First-principles data

Q: What does transition-state theory on HSE06-D3(BJ)//r2SCAN+rVV10 give for the reaction O-H* + HfCl4 → O-HfCl3* + HCl at a full inhibitor layer of (dimethylamino)trimethylsilane (bound by SiMe3(NMe2) + H* → SiC3H9* + C2H7N; 2.8 per nm²), less one molecule per cell, on Cu2O(100) with 5.6×10¹⁴ cm⁻² bridging OH (copper native oxide model) (at a gas pressure of 10 Pa, in a 1.43 nm² simulation cell) (remark: not checked against measurements; with estimated vibrations)?
A: The Arrhenius activation energy referenced to the adsorbed state at 250 °C is 0.99 eV, the log10 of the first-order rate constant for reaction of the adsorbed species, in s⁻¹, at 250 °C is 3.6, the base-10 logarithm of the reverse rate coefficient in s⁻¹ at 250 °C is 11.0 and the log10 of the reaction probability at 250 °C is 0.0.

Task: estimate the transition-state theory on r2SCAN+rVV10 result for the reaction O-H* + Ru(cymene)(chd) → O-Ru(cymene)(chd·H)* (Ru(cymene)(chd) = (1,3-cyclohexadiene)(p-cymene)ruthenium) at a full inhibitor layer of (dimethylamino)trimethylsilane (bound by SiMe3(NMe2) + H* → SiC3H9* + C2H7N; 2.8 per nm²) on amorphous SiO2 with 4.1 OH per nm² (1.45 nm² cell, gas at 10 Pa) (remark: not checked against measurements; a spectator ligand has slipped on or left its metal; one patch of a glass that a learned potential made; the slab has a lower form; with estimated vibrations).
Answer: Arrhenius activation energy referenced to the adsorbed state at 250 °C 3.06 eV, log₁₀ of the Arrhenius prefactor for the surface reaction starting from the adsorbed state, in s⁻¹, at 250 °C 12.0, log10 of the first-order rate constant for reaction of the adsorbed species, in s⁻¹, at 250 °C -17.6, base-10 logarithm of the reverse rate coefficient in s⁻¹ at 250 °C 4.0 and lg(r_f / s⁻¹) per site, reverse reaction excluded, T = 250 °C -26.9

Task: estimate the transition-state theory on optB88-vdW//r2SCAN+rVV10 result for the reaction HfCl4 → HfCl3* + Cl* at a full inhibitor layer of trimethylamine (bound by NMe3 → C3H8N* + ½ H2; 3.2 per nm²) on clean (0001) surface of ruthenium (at a gas pressure of 10 Pa, in a 1.57 nm² simulation cell) (remark: not checked against measurements; from a constrained structure, not a true saddle; the inhibitors move aside, over an unknown barrier; the top may be a constrained point on the way into the layer; with estimated vibrations).
Answer: Arrhenius activation energy referenced to the adsorbed state at 250 °C 0.21 eV, log10 of the first-order rate constant for reaction of the adsorbed species, in s⁻¹, at 250 °C 10.1, base-10 logarithm of the reverse rate coefficient in s⁻¹ at 250 °C -0.1 and log10 of the reaction probability at 250 °C -1.9

Task: estimate the transition-state theory on r2SCAN+rVV10 result for the reaction [C4H7O2]* + Ru(tmm)(CO)3 → [C4H7O2]Ru(tmm)(CO)2* + CO (Ru(tmm)(CO)3 = tricarbonyl(trimethylenemethane)ruthenium) at a full inhibitor layer of butanoic acid (bound by nPrCOOH + NH2* → C4H7O2* + NH3; 4.3 per nm²) on a-Si3N4 with 4.3 NH2/nm² and 4.3 NH/nm² (at a gas pressure of 10 Pa, in a 1.16 nm² simulation cell) (remark: not checked against measurements; its edge-sharing tetrahedra may be unusually reactive; one patch of a glass that a learned potential made; the slab has a lower form; with estimated vibrations).
Answer: Arrhenius activation energy referenced to the adsorbed state at 250 °C 2.25 eV, log₁₀ of the Arrhenius prefactor for the surface reaction starting from the adsorbed state, in s⁻¹, at 250 °C 13.5, log10 of the first-order rate constant for reaction of the adsorbed species, in s⁻¹, at 250 °C -8.3, base-10 logarithm of the reverse rate coefficient in s⁻¹ at 250 °C 12.0 and log10 of the reaction probability at 250 °C -21.5

Q: What does transition-state theory on ωB97M-V//r2SCAN+rVV10 give for the reaction Ru(EtCp)2 → Ru(EtCp)* + EtCp* (Ru(EtCp)2 = bis(ethylcyclopentadienyl)ruthenium) on bare noncrystalline Al2O3 (at a gas pressure of 10 Pa, in a 1.11 nm² simulation cell) (remark: r2SCAN+rVV10 missed its lab check on sticking probabilities; includes a rearrangement of the surface; one patch of a glass that a learned potential made; the saddle covers only part of the step)?
A: The Arrhenius activation energy referenced to the adsorbed state at 250 °C is 2.39 eV, the log10 of the first-order rate constant for reaction of the adsorbed species, in s⁻¹, at 250 °C is -9.2 and the lg(r_f / s⁻¹) per site, reverse reaction excluded, T = 250 °C is -9.2.

Task: estimate the transition-state theory on optB88-vdW//r2SCAN+rVV10 result for the reaction GeH4 → GeH3* + H* on clean p(2×2)-reconstructed Si(100) surface with asymmetric dimers (at a gas pressure of 10 Pa, in a 1.18 nm² simulation cell) (remark: r2SCAN+rVV10 missed its lab check on sticking probabilities; a lower path may exist).
Answer: Arrhenius activation energy referenced to the adsorbed state at 250 °C 0.37 eV, log10 of the first-order rate constant for reaction of the adsorbed species, in s⁻¹, at 250 °C 8.8, base-10 logarithm of the reverse rate coefficient in s⁻¹ at 250 °C -7.6 and log10 of the reaction probability at 250 °C -2.3

Task: estimate the transition-state theory on optB88-vdW//r2SCAN+rVV10 result for the reaction O-H* + HfI4 → O-HfI3* + HI at a full inhibitor layer of butanethiol (bound by BuSH + OH* → C4H9S* + H2O; 3.3 per nm²), less one molecule per cell, on OH-terminated amorphous HfO2 (6.7 OH nm⁻²) (at a gas pressure of 10 Pa, in a 1.19 nm² simulation cell) (remark: not checked against measurements; an unconfirmed saddle; one patch of a glass that a learned potential made; with estimated vibrations).
Answer: Arrhenius activation energy referenced to the adsorbed state at 250 °C 0.64 eV, log10 of the first-order rate constant for reaction of the adsorbed species, in s⁻¹, at 250 °C 6.9, base-10 logarithm of the reverse rate coefficient in s⁻¹ at 250 °C 11.2 and log10 of the reaction probability at 250 °C 0.0

Q: What does transition-state theory on rev-vdW-DF2//r2SCAN+rVV10 give for the reaction MoCl5 → MoCl4* + Cl* at a full inhibitor layer of pivalic acid (bound by tBuCOOH → C5H9O2* + ½ H2; 3.9 per nm²) on clean TiN(100) surface (at a gas pressure of 10 Pa, in a 1.78 nm² simulation cell) (remark: not checked against measurements; an unconfirmed saddle; each molecule is taken to wait as the bound ion; the adsorbed precursor is ionized, so this holds only at about one per cell; the reference layer relaxed to a lower form; with estimated vibrations)?
A: The Arrhenius activation energy referenced to the adsorbed state at 400 °C is 1.80 eV, the log10 of the first-order rate constant for reaction of the adsorbed species, in s⁻¹, at 400 °C is -2.7 and the lg(r_f / s⁻¹) per site, reverse reaction excluded, T = 400 °C is -7.3.

Task: estimate the transition-state theory on optB88-vdW//r2SCAN+rVV10 result for the reaction [C5H3N]H* + RuO4 → [C5H3N]ORuO2(OH)* at a full inhibitor layer of pyridine (bound by pyridine → C5H4N* + ½ H2; 4.7 per nm²) on bare Cu(111) (1.48 nm² cell, gas at 10 Pa) (remark: not checked against measurements; with estimated vibrations).
Answer: Arrhenius activation energy referenced to the adsorbed state at 250 °C 1.12 eV, log10 of the first-order rate constant for reaction of the adsorbed species, in s⁻¹, at 250 °C 2.4, base-10 logarithm of the reverse rate coefficient in s⁻¹ at 250 °C 0.3 and log10 of the reaction probability at 250 °C 0.0

Task: estimate the transition-state theory on HSE06-D3(BJ)//r2SCAN+rVV10 result for the reaction O-H* + MoCl5 → O-MoCl4* + HCl on hydroxylated m-ZrO2(-111) with 4.5 bridging OH/nm² (at a gas pressure of 10 Pa, in a 1.33 nm² simulation cell) (remark: r2SCAN+rVV10 missed its lab check on sticking probabilities; a lower path may exist; includes a rearrangement of the surface; with estimated vibrations).
Answer: Arrhenius activation energy referenced to the adsorbed state at 250 °C 1.33 eV and log10 of the first-order rate constant for reaction of the adsorbed species, in s⁻¹, at 250 °C 0.1

Q: What does transition-state theory on r2SCAN+rVV10 give for the reaction Hf(NMe2)4 → C8H23HfN4* + H* (by C-H scission; Hf(NMe2)4 = tetrakis(dimethylamido)hafnium) at a full inhibitor layer of benzenethiol (bound by PhSH → C6H5* + S* + ½ H2; 2.0 per nm²), less one molecule per cell, on clean (110) surface of tungsten (at a gas pressure of 10 Pa, in a 1.48 nm² simulation cell) (remark: not checked against measurements; with estimated vibrations)?
A: The Arrhenius activation energy referenced to the adsorbed state at 250 °C is 0.48 eV, the log₁₀ of the Arrhenius prefactor for the surface reaction starting from the adsorbed state, in s⁻¹, at 250 °C is 13.1, the log10 of the first-order rate constant for reaction of the adsorbed species, in s⁻¹, at 250 °C is 8.4, the base-10 logarithm of the reverse rate coefficient in s⁻¹ at 250 °C is 2.1 and the log10 of the reaction probability at 250 °C is 0.0.

Task: estimate the transition-state theory on optB88-vdW//r2SCAN+rVV10 result for the reaction Mo(NMe2)4 → C8H23MoN4* + H* (by C-H scission; Mo(NMe2)4 = tetrakis(dimethylamido)molybdenum) at a full inhibitor layer of acetylacetone (enol) (bound by Hacac → C5H7O2* + ½ H2; 3.3 per nm²) on clean (110) surface of molybdenum (at a gas pressure of 10 Pa, in a 1.54 nm² simulation cell) (remark: not checked against measurements; an unconfirmed saddle; with estimated vibrations).
Answer: Arrhenius activation energy referenced to the adsorbed state at 250 °C 2.10 eV, log10 of the first-order rate constant for reaction of the adsorbed species, in s⁻¹, at 250 °C -10.8 and log10 of the reaction probability at 250 °C -21.9

Q: What does transition-state theory on r2SCAN+rVV10 give for the reaction SiHCl3 → SiHCl2* + Cl* on bare Ge(100), with buckled dimers (p(2×2)) (1.28 nm² cell, gas at 10 Pa) (remark: this method missed its lab check on sticking probabilities; a lower path may exist)?
A: The Arrhenius activation energy referenced to the adsorbed state at 250 °C is 0.44 eV, the log₁₀ of the Arrhenius prefactor for the surface reaction starting from the adsorbed state, in s⁻¹, at 250 °C is 12.1, the log10 of the first-order rate constant for reaction of the adsorbed species, in s⁻¹, at 250 °C is 7.9, the base-10 logarithm of the reverse rate coefficient in s⁻¹ at 250 °C is -3.3 and the lg(r_f / s⁻¹) per site, reverse reaction excluded, T = 250 °C is -0.2.

Task: estimate the transition-state theory on optB88-vdW//r2SCAN+rVV10 result for the reaction O-H* + Ru(chd)(CO)3 → O-Ru(CO)3(chd·H)* (Ru(chd)(CO)3 = tricarbonyl(1,3-cyclohexadiene)ruthenium) on amorphous Ta2O5 with 4.7 OH per nm² (1.27 nm² cell, gas at 10 Pa) (remark: r2SCAN+rVV10 missed its lab check on sticking probabilities; one patch of a glass that a learned potential made; the slab has a lower form; with estimated vibrations).
Answer: Arrhenius activation energy referenced to the adsorbed state at 250 °C 1.33 eV, log10 of the first-order rate constant for reaction of the adsorbed species, in s⁻¹, at 250 °C -1.3 and lg(r_f / s⁻¹) per site, reverse reaction excluded, T = 250 °C -4.5

Task: estimate the transition-state theory on ωB97M-V//r2SCAN+rVV10 result for the reaction O-H* + hexyne → O-(hexyne·H)* (hexyne = 3-hexyne) on amorphous TiO2 with 4.1 OH per nm² (1.46 nm² cell, gas at 10 Pa) (remark: r2SCAN+rVV10 missed its lab check on sticking probabilities; one patch of a glass that a learned potential made; the saddle may be that of another motion).
Answer: Arrhenius activation energy referenced to the adsorbed state at 250 °C 1.18 eV, log10 of the first-order rate constant for reaction of the adsorbed species, in s⁻¹, at 250 °C 0.2, base-10 logarithm of the reverse rate coefficient in s⁻¹ at 250 °C 0.2 and lg(r_f / s⁻¹) per site, reverse reaction excluded, T = 250 °C -4.0